FH2K3 (I4/mmm, tetragonal), O-for-F substitution, 1 in every 9 substituted; LDA; net spin moment of the cell 0.999 μB; largest spin moment on one atom 0.642 μB
SeZn (R3m, rhombohedral), neutral missing Zn atom (site 2 of 4), calculated in a cell of 32 atoms; r2SCAN+D3(BJ) (remark: doubtful); net spin moment of the cell 0.172 μB; largest spin moment on one atom 0.035 μB